Calculated properties

Crystal	Space group	Theory	Remark	Highest optical phonon frequency at Γ [1/cm]
CoCu$_{2}$	#164	PBEsol	without LO-TO splitting	257
Sc$_{3}$In$_{2}$N$_{5}$	#12	PET-OMAD-S (machine-learned potential)	without LO-TO splitting	580
LiLa2TaO6	P21/c	SevenNet-l3i5 (machine-learned potential)	without LO-TO splitting	705
PtAuSn$_{8}$	#21	PBE	without LO-TO splitting	135